| Formula | Case | Theory | Remark | Result |
|---|---|---|---|---|
| bare Ge(100) slab with p(2×2) dimer buckling | C atom (bonded to 2 H, C and S) of intact adsorbed BuSH, surface coverage 0.78 nm⁻² | r2SCAN ΔSCF on r2SCAN+rVV10 geometries | not checked against measurements; less sure, as electrons probably drifted into a level that the hole pulls down | core-level C 1s binding-energy shift (relative to C bonded to 2 H, C and S in gaseous BuSH) -0.92 eV; final-state (screening) part of the C 1s shift (relative to C bonded to 2 H, C and S in gaseous BuSH) -2.15 eV |
| SiO₂(101) (α-cristobalite, single SiOH: 4.9 nm⁻²) | C atom (in C12H31AlN3; bonded to 3 H and C; 1.8 Å above the adsorbate-free surface's top heavy atom; one of 3 alike) of reacted Al(NEt2)3 (turned into C12H31AlN3 (with H from the slab, on O)), surface coverage 0.61 nm⁻² | r2SCAN ΔSCF on r2SCAN+rVV10 geometries | not checked against measurements; other products may be lower | core-level C 1s binding-energy shift (relative to C bonded to 3 H and C in gaseous Al(NEt2)3) 0.56 eV |
| adsorbate-free Mo(110) | C atom (bonded to 3 H and C; one of 2 alike) of intact adsorbed HNEt2, surface coverage 0.89 nm⁻² | RPBE ΔSCF on r2SCAN+rVV10 geometries | not checked against measurements | core-level C 1s binding-energy shift (relative to C bonded to 3 H and C in gaseous HNEt2, after adding the adsorbate-free surface's work function) -1.02 eV |
| amorphous Al₂O₃ with 7.2 OH groups/nm² | C atom (bonded to 3 H and C; one of 4 alike) of intact adsorbed SiH2(NEt2)2, surface coverage 0.45 nm⁻² | PBEsol ΔSCF on r2SCAN+rVV10 geometries | not checked against measurements; one small patch, and a learned potential made the glass; the surface is metastable, as it has a lower form | C 1s BE shift relative to C bonded to 3 H and C in isolated gas-phase BDEAS -0.10 eV |
| C-type (bixbyite) In₂O₃(111) without adsorbates | C atom (bonded to 3 H and Si; C-Si 1.88 Å; one of 2 alike) of intact adsorbed SiMe3(NMe2), surface coverage 0.56 nm⁻² | PBEsol ΔSCF on r2SCAN+rVV10 geometries | not checked against measurements | C 1s binding energy shift vs. C bound to 3 H and Si in gas-phase DMATMS 0.15 eV |
| bare β-Si₃N₄ (0001) surface | C atom (in C5H5Mg; bonded to H and 2 C, and to Si of the surface; one of 2 alike) of reacted MgCp2 (split into C5H5Mg (on N and Si) and C5H5 (on Si)), surface coverage 0.67 nm⁻² | PBEsol ΔSCF on r2SCAN+rVV10 geometries | not checked against measurements; the surface is metastable, as it has a lower form; other products may be lower | ΔBE(C 1s) vs. C bonded to H, 2 C and Mg in MgCp2(g) 0.17 eV |
| adsorbate-free Ru(0001) | C atom (bonded to 3 H and Al) of intact adsorbed AlMeCl2, surface coverage 0.99 nm⁻² | RPBE ΔSCF on r2SCAN+rVV10 geometries | not checked against measurements; at best metastable, as a reacted form is lower | core-level C 1s binding-energy shift (relative to C bonded to 3 H and Al in gaseous AlMeCl2, after adding the adsorbate-free surface's work function) -2.51 eV |
| bare Ta(110) | C atom (in CH3; bonded to 3 H, and to 3 Ta of the surface) of reacted AlMe3 (split into C2H5Al (on Ta), H (on Ta) and CH3 (on Ta)), coverage 0.81 per nm² | PBEsol ΔSCF on r2SCAN+rVV10 geometries | not checked against measurements; other products may be lower | vacuum-referenced C 1s BE shift (adsorbate-free substrate's work function added) from the vapor-phase AlMe3 value for C with bonds to 3 H and Al -0.43 eV |
| adsorbate-free W(110) | C atom (bonded to O and 2 C, and to W of the surface; one of 2 alike) of intact adsorbed hexafluoroacetylacetone (enol), surface coverage 0.88 nm⁻² | r2SCAN ΔSCF on r2SCAN+rVV10 geometries | not checked against measurements | core-level C 1s binding-energy shift (relative to C bonded to O and 2 C in gaseous Hhfac, a mean over 2 such atoms, after adding the adsorbate-free surface's work function) -3.89 eV; initial-state part of the C 1s shift (relative to C bonded to O and 2 C in gaseous Hhfac, a mean over 2 such atoms, after adding the adsorbate-free surface's work function) -0.85 eV; final-state (screening) part of the C 1s shift (relative to C bonded to O and 2 C in gaseous Hhfac, a mean over 2 such atoms, after adding the adsorbate-free surface's work function) -3.04 eV |
| bare Pt(111) | C atom (in C9H15Pt; bonded to H, 2 C and Pt, and to Pt of the surface; one of 2 alike) of the adsorbed product of the step Pt(MeCp)Me3 → C9H15Pt* + H* (Pt(MeCp)Me3 dissociates at a C-H bond of the ring's methyl), coverage 0.94 per nm² | PBEsol ΔSCF on r2SCAN+rVV10 geometries | not checked against measurements; the program warned about the relaxation's electronic state; the product may have lower forms | core-level C 1s binding-energy shift (relative to C bonded to H, 2 C and Pt in gaseous Pt(MeCp)Me3, C-C 1.43 Å, C-Pt 2.33 Å, after adding the adsorbate-free surface's work function) 0.27 eV |
| p(2×2) asymmetric-dimer phase of clean Si₀.₅Ge₀.₅(100) | C atom (in C4H10Ga; bonded to 2 H, C and Ga; one of 2 alike) of reacted GaEt3 (split into C4H10Ga (on Ge) and C2H5 (on Si)), surface coverage 0.82 nm⁻² | r2SCAN ΔSCF on r2SCAN+rVV10 geometries | not checked against measurements; one random arrangement of the alloy; other products may be lower | CLS of C 1s relative to C bonded to 2 H, C and Ga in triethylgallium vapour -0.70 eV; initial-state part of the C 1s binding-energy shift relative to C bonded to 2 H, C and Ga in gaseous triethylgallium 1.03 eV; final-state (screening) part of the C 1s shift (relative to C bonded to 2 H, C and Ga in gaseous GaEt3) -1.73 eV |